Relaxed structures from a DFT study of Ni on Ge's site at the perfect screw dislocation in Ge (Fd-3m)

They can include metastable forms and reference structures, such as a clean host or a free molecule. Learned potentials proposed many of the starting structures, and made any amorphous part.

The defect in the dipole's cell (Ge575Ni), relaxed in r2SCAN:
576
Lattice="21.2816 -19.7002 2.0054 20.7081 19.7002 -2.014 0 0 16.0607" pbc="T T T"
Ge 30.176 10.248 -1.002
Ge 27.845 9.467 -0.774
Ge 13.867 6.909 -0.664
Ge 13.871 9.369 -0.733
Ge 25.531 6.186 -0.568
Ge 16.189 10.209 -0.587
Ge 23.177 10.284 -0.568
Ge 16.184 12.67 -0.551
Ge 25.487 13.587 -0.605
Ge 18.557 6.139 -0.493
Ge 20.873 6.982 -0.483
Ge 20.859 9.442 -0.525
Ge 23.166 12.746 -0.513
Ge 18.499 13.509 -0.47
Ge 18.592 3.681 -0.348
Ge 18.47 15.968 -0.329
Ge 20.776 16.822 -0.306
Ge 14.192 -0.472 0.048
Ge 33.632 0.323 0.031
Ge 16.451 0.381 -0.036
Ge 40.788 0.404 0.012
Ge 20.7 19.277 -0.046
Ge 5.832 0.471 0.089
Ge 30.35 0.394 0.322
Ge 25.762 -3.665 0.395
Ge 14.117 -2.937 0.374
Ge 5.712 2.921 0.376
Ge 36.066 3.629 0.421
Ge 28.09 -2.828 0.538
Ge 33.738 2.789 0.583
Ge 8.046 3.673 0.629
Ge 11.827 -6.295 0.75
Ge 11.837 -3.874 0.67
Ge 8.046 6.155 0.729
Ge 30.47 -6.944 0.852
Ge 31.359 6.966 0.881
Ge 10.36 9.431 0.998
Ge 31.359 9.43 0.956
Ge 9.474 -6.989 1.086
Ge 10.361 6.96 1.083
Ge 32.77 -6.095 1.183
Ge 32.739 -3.576 1.238
Ge 29.019 6.228 1.188
Ge 12.691 10.221 1.215
Ge 29.021 3.788 1.251
Ge 26.68 10.283 1.281
Ge 26.675 12.754 1.348
Ge 7.06 -2.776 1.442
Ge 12.755 2.8 1.402
Ge 15.053 6.109 1.391
Ge 24.364 7.006 1.45
Ge 17.363 9.403 1.438
Ge 24.352 9.467 1.42
Ge 15.007 13.496 1.44
Ge 15.073 3.647 1.546
Ge 22.047 6.166 1.532
Ge 17.373 6.944 1.488
Ge 19.68 10.244 1.482
Ge 19.666 12.703 1.531
Ge 21.98 13.546 1.521
Ge 4.746 -3.644 1.568
Ge 35.087 -2.914 1.592
Ge 26.729 2.906 1.571
Ge 10.753 -0.567 1.677
Ge 19.768 2.858 1.695
Ge 22.076 3.706 1.668
Ge 21.944 16.003 1.67
Ge 34.975 -0.458 1.929
Ge 26.723 0.443 1.882
Ge 17.548 -0.45 2.032
Ge 24.44 -0.402 1.966
Ge 2.278 0.437 1.995
Ge 12.971 0.371 1.964
Ge 19.853 0.403 1.975
Ge 37.301 0.388 2.012
Ge 6.968 -0.341 2.121
Ge 20.03 -16.841 2.284
Ge 22.339 -15.986 2.303
Ge 22.247 -3.696 2.294
Ge 17.599 -2.908 2.275
Ge 24.558 -2.846 2.335
Ge 22.318 -13.527 2.436
Ge 19.96 -6.998 2.437
Ge 22.277 -6.154 2.443
Ge 15.29 -3.753 2.383
Ge 37.256 2.835 2.374
Ge 4.54 3.739 2.39
Ge 17.655 -12.766 2.484
Ge 24.634 -12.685 2.511
Ge 17.648 -10.301 2.531
Ge 24.636 -10.223 2.542
Ge 19.968 -9.46 2.485
Ge 15.303 -6.211 2.524
Ge 15.329 -13.6 2.58
Ge 26.962 -6.919 2.613
Ge 10.624 -2.893 2.617
Ge 12.986 -9.498 2.739
Ge 26.953 -9.378 2.681
Ge 12.989 -7.045 2.744
Ge 29.327 -3.647 2.678
Ge 32.546 3.666 2.692
Ge 29.301 -6.12 2.805
Ge 9.199 3.008 2.763
Ge 32.548 6.131 2.822
Ge 30.15 0.588 2.961
Ge 30.176 10.264 3.02
Ge 9.099 0.598 3.05
Ge 33.97 -7.014 3.201
Ge 8.299 -6.131 3.165
Ge 30.201 3 3.216
Ge 11.549 6.119 3.162
Ge 8.313 -3.656 3.286
Ge 31.641 -2.868 3.336
Ge 11.552 3.647 3.31
Ge 27.859 6.992 3.263
Ge 13.861 9.411 3.279
Ge 27.851 9.46 3.26
Ge 13.871 6.942 3.351
Ge 16.188 10.221 3.426
Ge 23.174 10.275 3.444
Ge 25.482 13.574 3.397
Ge 18.549 6.131 3.519
Ge 25.533 6.191 3.452
Ge 20.866 6.976 3.528
Ge 20.854 9.436 3.487
Ge 16.175 12.681 3.462
Ge 23.162 12.736 3.499
Ge 18.492 13.519 3.545
Ge 36.273 -3.745 3.59
Ge 3.54 -2.839 3.637
Ge 16.266 2.822 3.614
Ge 25.556 3.732 3.577
Ge 38.582 -2.906 3.701
Ge 23.249 2.889 3.695
Ge 18.58 3.671 3.662
Ge 18.463 15.979 3.691
Ge 20.769 16.827 3.715
Ge 28.006 -0.339 3.873
Ge 38.526 -0.45 3.962
Ge 3.369 -0.395 3.993
Ge 21.031 -0.42 4.004
Ge 16.313 0.374 3.985
Ge 23.325 0.434 3.963
Ge 40.828 0.403 4.005
Ge 20.684 19.28 4.005
Ge 13.993 -0.488 4.098
Ge 33.979 0.38 4.066
Ge 5.629 0.457 4.071
Ge 23.515 -16.81 4.282
Ge 18.863 -16.022 4.33
Ge 18.771 -3.728 4.298
Ge 21.079 -2.875 4.27
Ge 31.769 -0.568 4.348
Ge 18.795 -6.186 4.438
Ge 25.754 -3.64 4.411
Ge 14.113 -2.937 4.388
Ge 5.708 2.92 4.394
Ge 36.066 3.651 4.446
Ge 18.834 -13.563 4.469
Ge 25.806 -13.504 4.521
Ge 21.151 -12.719 4.455
Ge 21.143 -10.258 4.495
Ge 23.462 -9.416 4.534
Ge 16.48 -7.025 4.519
Ge 23.458 -6.953 4.478
Ge 28.072 -2.78 4.526
Ge 14.169 -12.778 4.639
Ge 16.483 -9.485 4.556
Ge 25.778 -6.108 4.573
Ge 11.78 -3.687 4.646
Ge 33.747 2.81 4.599
Ge 28.127 -12.687 4.693
Ge 14.167 -10.323 4.699
Ge 28.13 -10.23 4.705
Ge 7.989 3.858 4.685
Ge 11.781 -6.168 4.751
Ge 8 6.278 4.761
Ge 30.468 -6.985 4.881
Ge 31.357 6.96 4.894
Ge 30.459 -9.445 4.957
Ge 10.364 9.427 5.019
Ge 31.358 9.425 4.967
Ge 9.466 -6.969 5.113
Ge 10.355 6.967 5.094
Ge 32.822 -6.292 5.213
Ge 29.043 6.153 5.24
Ge 32.833 -3.872 5.284
Ge 29.042 3.678 5.337
Ge 12.694 10.209 5.269
Ge 26.665 10.302 5.291
Ge 7.07 -2.818 5.425
Ge 12.764 2.763 5.448
Ge 15.048 6.101 5.403
Ge 24.347 9.467 5.435
Ge 26.66 12.762 5.364
Ge 22.04 6.168 5.543
Ge 17.371 6.94 5.503
Ge 24.355 7.006 5.465
Ge 17.36 9.403 5.451
Ge 19.681 10.244 5.496
Ge 19.667 12.706 5.543
Ge 15.012 13.487 5.47
Ge 21.986 13.549 5.534
Ge 4.751 -3.664 5.569
Ge 35.109 -2.936 5.607
Ge 26.715 2.916 5.598
Ge 15.081 3.63 5.564
Ge 9.065 0.551 5.695
Ge 19.76 2.859 5.704
Ge 22.068 3.71 5.677
Ge 21.951 16.01 5.682
Ge 26.838 0.466 5.884
Ge 17.547 -0.454 5.993
Ge 35.187 -0.476 5.971
Ge 6.847 -0.39 5.986
Ge 24.52 -0.39 5.994
Ge 19.834 0.403 5.955
Ge 37.441 0.377 6.037
Ge 12.856 0.327 6.127
Ge 2.277 0.434 6.066
Ge 20.043 -16.843 6.296
Ge 22.349 -15.995 6.315
Ge 22.252 -3.688 6.315
Ge 17.591 -2.908 6.279
Ge 15.286 -3.757 6.4
Ge 24.565 -2.837 6.362
Ge 37.275 2.823 6.378
Ge 4.536 3.738 6.404
Ge 22.326 -13.535 6.451
Ge 17.66 -12.752 6.503
Ge 24.641 -12.693 6.526
Ge 17.653 -10.292 6.55
Ge 19.971 -9.452 6.503
Ge 19.963 -6.992 6.457
Ge 15.303 -6.215 6.531
Ge 22.28 -6.148 6.462
Ge 15.343 -13.589 6.608
Ge 24.633 -10.234 6.557
Ge 26.95 -6.953 6.62
Ge 9.199 2.876 6.632
Ge 12.98 -9.492 6.726
Ge 26.958 -9.418 6.688
Ge 12.981 -7.032 6.708
Ge 29.269 -3.666 6.661
Ge 32.507 3.642 6.725
Ge 29.273 -6.136 6.811
Ge 10.627 -3.021 6.78
Ge 32.525 6.116 6.839
Ge 31.718 -0.623 6.958
Ge 30.174 10.254 7.032
Ge 10.726 -0.61 7.063
Ge 8.278 -6.128 7.191
Ge 31.621 -3.034 7.207
Ge 11.528 6.111 7.173
Ge 27.837 7.03 7.247
Ge 33.977 -7.038 7.285
Ge 8.275 -3.658 7.336
Ge 11.512 3.637 7.296
Ge 13.868 9.371 7.302
Ge 27.84 9.479 7.256
Ge 30.194 2.876 7.36
Ge 13.866 6.91 7.368
Ge 16.187 10.209 7.445
Ge 25.489 13.582 7.424
Ge 18.558 6.139 7.536
Ge 25.526 6.193 7.463
Ge 20.875 6.98 7.547
Ge 20.859 9.441 7.504
Ge 23.179 10.282 7.461
Ge 16.18 12.669 7.483
Ge 23.166 12.744 7.517
Ge 36.273 -3.756 7.612
Ge 3.558 -2.844 7.645
Ge 16.287 2.83 7.639
Ge 25.538 3.737 7.599
Ge 18.495 13.511 7.564
Ge 38.576 -2.908 7.729
Ge 23.231 2.892 7.705
Ge 18.594 3.681 7.682
Ge 18.463 15.97 7.707
Ge 20.77 16.822 7.73
Ge 33.838 0.313 7.913
Ge 23.281 0.435 7.943
Ge 38.519 -0.457 8.037
Ge 3.502 -0.395 8.023
Ge 20.983 -0.421 8.001
Ge 27.847 -0.394 8.017
Ge 16.459 0.383 7.992
Ge 20.683 19.275 8.006
Ge 14.198 -0.471 8.078
Ge 40.799 0.403 8.053
Ge 5.825 0.469 8.125
Ge 23.51 -16.808 8.31
Ge 18.87 -16.02 8.341
Ge 18.759 -3.724 8.31
Ge 21.065 -2.875 8.281
Ge 30.058 0.556 8.297
Ge 25.751 -3.666 8.429
Ge 14.119 -2.935 8.404
Ge 5.709 2.919 8.409
Ge 36.066 3.623 8.443
Ge 18.841 -13.563 8.481
Ge 25.807 -13.504 8.546
Ge 21.154 -12.72 8.467
Ge 21.144 -10.262 8.508
Ge 23.46 -9.421 8.548
Ge 16.468 -7.027 8.536
Ge 23.452 -6.962 8.494
Ge 18.783 -6.184 8.453
Ge 16.475 -9.487 8.573
Ge 25.771 -6.128 8.585
Ge 28.068 -2.824 8.571
Ge 33.753 2.754 8.57
Ge 14.149 -12.772 8.654
Ge 14.148 -10.304 8.712
Ge 11.839 -3.872 8.7
Ge 8.043 3.67 8.661
Ge 28.12 -12.668 8.76
Ge 28.124 -10.215 8.75
Ge 11.828 -6.292 8.781
Ge 8.043 6.151 8.761
Ge 30.459 -6.976 8.89
Ge 31.353 6.968 8.916
Ge 30.46 -9.441 8.973
Ge 10.357 9.423 9.034
Ge 31.361 9.43 8.987
Ge 9.474 -6.985 9.118
Ge 10.359 6.954 9.117
Ge 32.777 -6.183 9.239
Ge 29 6.271 9.239
Ge 32.772 -3.716 9.324
Ge 28.99 3.852 9.312
Ge 12.691 10.204 9.265
Ge 26.68 10.284 9.318
Ge 12.756 2.801 9.432
Ge 15.053 6.111 9.423
Ge 26.676 12.754 9.381
Ge 7.061 -2.777 9.473
Ge 17.375 6.944 9.518
Ge 24.364 7.008 9.485
Ge 17.363 9.403 9.469
Ge 24.353 9.468 9.453
Ge 19.681 10.243 9.513
Ge 15.003 13.487 9.478
Ge 4.747 -3.647 9.597
Ge 35.091 -2.936 9.619
Ge 26.711 2.917 9.606
Ge 15.075 3.648 9.577
Ge 22.047 6.166 9.564
Ge 19.667 12.702 9.561
Ge 21.981 13.544 9.551
Ge 10.756 -0.565 9.706
Ge 19.769 2.858 9.728
Ge 22.076 3.706 9.704
Ge 21.944 16.002 9.701
Ge 26.626 0.456 9.926
Ge 34.949 -0.491 9.955
Ge 24.373 -0.398 10.01
Ge 2.265 0.434 10.039
Ge 12.975 0.372 9.993
Ge 19.855 0.404 10.011
Ge 37.269 0.368 10.044
Ge 17.55 -0.45 10.066
Ge 6.969 -0.342 10.152
Ge 20.034 -16.841 10.318
Ge 22.34 -15.987 10.335
Ge 22.237 -3.699 10.324
Ge 17.6 -2.908 10.306
Ge 15.291 -3.752 10.414
Ge 24.539 -2.844 10.363
Ge 37.245 2.819 10.401
Ge 4.537 3.737 10.424
Ge 22.318 -13.529 10.468
Ge 17.655 -12.765 10.513
Ge 24.632 -12.689 10.542
Ge 19.966 -9.46 10.515
Ge 19.956 -7 10.468
Ge 22.27 -6.156 10.475
Ge 15.334 -13.608 10.607
Ge 17.648 -10.303 10.562
Ge 24.631 -10.229 10.573
Ge 26.951 -6.931 10.641
Ge 15.303 -6.21 10.555
Ge 10.626 -2.891 10.647
Ge 26.947 -9.386 10.71
Ge 29.307 -3.667 10.699
Ge 32.545 3.629 10.704
Ge 12.986 -9.496 10.771
Ge 12.99 -7.044 10.775
Ge 29.284 -6.134 10.831
Ge 9.199 3.008 10.794
Ge 32.547 6.1 10.841
Ge 30.121 0.555 10.912
Ge 9.101 0.598 11.079
Ge 30.177 10.263 11.051
Ge 8.3 -6.13 11.197
Ge 30.196 2.968 11.219
Ge 11.55 6.118 11.195
Ge 33.969 -7.038 11.263
Ge 8.315 -3.655 11.317
Ge 31.617 -2.908 11.323
Ge 11.553 3.645 11.342
Ge 27.856 7.006 11.317
Ge 13.863 9.405 11.322
Ge 27.85 9.47 11.304
Ge 13.873 6.937 11.388
Ge 25.484 13.573 11.429
Ge 25.532 6.194 11.49
Ge 20.856 9.435 11.518
Ge 16.19 10.218 11.46
Ge 23.174 10.275 11.476
Ge 16.177 12.677 11.496
Ge 23.164 12.736 11.529
Ge 36.262 -3.755 11.625
Ge 16.268 2.821 11.645
Ge 25.557 3.735 11.618
Ge 18.55 6.131 11.551
Ge 20.867 6.975 11.56
Ge 18.493 13.517 11.577
Ge 38.567 -2.909 11.739
Ge 3.541 -2.842 11.668
Ge 23.25 2.89 11.734
Ge 18.581 3.671 11.695
Ge 18.46 15.978 11.722
Ge 20.767 16.825 11.745
Ge 27.977 -0.333 11.859
Ge 38.454 -0.457 12.025
Ge 3.372 -0.397 12.026
Ge 16.315 0.374 12.018
Ge 23.314 0.436 12.023
Ge 20.679 19.279 12.033
Ge 13.994 -0.487 12.129
Ge 21.025 -0.419 12.053
Ge 33.84 0.319 12.078
Ge 40.779 0.396 12.059
Ge 5.631 0.457 12.104
Ge 23.512 -16.811 12.317
Ge 18.77 -3.729 12.331
Ge 21.077 -2.876 12.304
Ge 18.851 -16.031 12.359
Ge 25.745 -3.639 12.43
Ge 14.115 -2.937 12.419
Ge 31.627 -0.667 12.386
Ge 5.71 2.921 12.426
Ge 18.83 -13.57 12.499
Ge 21.147 -12.722 12.486
Ge 21.141 -10.26 12.526
Ge 16.478 -7.028 12.55
Ge 23.455 -6.954 12.508
Ge 18.793 -6.188 12.469
Ge 28.055 -2.766 12.536
Ge 36.045 3.631 12.468
Ge 25.804 -13.505 12.553
Ge 16.48 -9.489 12.586
Ge 23.46 -9.417 12.564
Ge 25.775 -6.105 12.599
Ge 33.73 2.769 12.621
Ge 14.163 -12.789 12.662
Ge 28.126 -12.688 12.726
Ge 14.165 -10.332 12.728
Ge 28.127 -10.23 12.735
Ge 11.781 -3.687 12.677
Ge 7.99 3.859 12.717
Ge 11.783 -6.167 12.782
Ge 8.002 6.28 12.792
Ge 30.46 -6.986 12.909
Ge 31.364 6.945 12.917
Ge 30.454 -9.447 12.99
Ge 10.364 9.433 13.049
Ge 31.36 9.413 12.994
Ge 9.468 -6.969 13.144
Ge 10.356 6.97 13.126
Ge 32.801 -6.28 13.26
Ge 32.787 -3.851 13.313
Ge 29.058 6.124 13.272
Ge 12.691 10.22 13.305
Ge 26.664 10.306 13.33
Ge 29.075 3.635 13.362
Ge 15.051 6.095 13.436
Ge 26.659 12.764 13.4
Ge 7.072 -2.818 13.454
Ge 12.764 2.762 13.479
Ge 17.372 6.938 13.534
Ge 24.355 7.007 13.5
Ge 17.363 9.401 13.482
Ge 24.347 9.468 13.469
Ge 19.683 10.243 13.526
Ge 15.012 13.49 13.502
Ge 4.754 -3.665 13.6
Ge 35.076 -2.958 13.638
Ge 26.736 2.906 13.629
Ge 15.081 3.626 13.596
Ge 22.039 6.169 13.578
Ge 19.671 12.704 13.572
Ge 21.988 13.549 13.563
Ge 9.069 0.55 13.722
Ge 19.761 2.859 13.739
Ge 22.069 3.711 13.713
Ge 21.956 16.01 13.71
Ge 26.899 0.459 13.928
Ge 17.545 -0.455 14.03
Ge 34.988 -0.514 14.044
Ge 6.853 -0.389 14.015
Ge 24.56 -0.388 14.038
Ge 19.831 0.403 13.998
Ge 2.276 0.435 14.095
Ge 37.303 0.356 14.11
Ge 12.854 0.326 14.157
Ge 20.03 -16.847 14.329
Ge 22.341 -15.997 14.347
Ge 22.257 -3.687 14.346
Ge 17.591 -2.909 14.312
Ge 15.286 -3.758 14.432
Ge 24.573 -2.837 14.391
Ge 37.243 2.812 14.412
Ge 4.538 3.742 14.434
Ge 22.324 -13.533 14.481
Ge 17.651 -12.761 14.53
Ge 19.968 -9.454 14.533
Ge 19.963 -6.993 14.488
Ge 22.281 -6.148 14.492
Ge 15.333 -13.605 14.632
Ge 24.643 -12.687 14.557
Ge 17.65 -10.298 14.579
Ge 24.639 -10.223 14.587
Ge 26.968 -6.923 14.647
Ge 15.302 -6.217 14.561
Ge 26.969 -9.399 14.717
Ge 12.98 -7.036 14.739
Ge 29.295 -3.593 14.657
Ge 9.201 2.875 14.662
Ge 32.534 3.644 14.748
Ge 12.981 -9.497 14.754
Ge 29.3 -6.089 14.838
Ge 10.626 -3.021 14.81
Ni 31.832 -0.442 14.839
Ge 32.535 6.117 14.868
Ge 31.61 -2.724 15.146
Ge 10.725 -0.611 15.093
Ge 8.278 -6.128 15.222
Ge 11.53 6.111 15.203
Ge 33.971 -7.018 15.319
Ge 11.512 3.637 15.326
Ge 27.847 7.011 15.272
Ge 8.275 -3.658 15.366
Ge 30.267 2.776 15.356
Ge 36.261 -3.752 15.643
Ge 25.552 3.728 15.627
Ge 3.562 -2.842 15.673
Ge 16.285 2.828 15.67
Ge 23.242 2.889 15.736
Ge 38.569 -2.913 15.759
Ge 3.511 -0.393 16.045
Ge 21 -0.42 16.036
Ge 28.016 -0.397 16.042
Ge 23.308 0.432 15.979
Ge 38.498 -0.459 16.053
Ge 23.51 -16.806 16.339
Ge 18.763 -3.723 16.342
Ge 21.071 -2.874 16.313
Ge 18.851 -16.035 16.371
Ge 18.829 -13.572 16.51
Ge 21.147 -12.726 16.497
Ge 21.142 -10.265 16.538
Ge 23.457 -6.961 16.523
Ge 18.785 -6.183 16.483
Ge 25.811 -13.497 16.576
Ge 16.476 -9.486 16.602
Ge 23.461 -9.421 16.578
Ge 16.469 -7.026 16.566
Ge 25.781 -6.126 16.615
Ge 14.153 -12.771 16.68
Ge 14.15 -10.303 16.741
Ge 28.125 -12.658 16.789
Ge 28.131 -10.2 16.779
Ge 30.468 -9.42 17.001
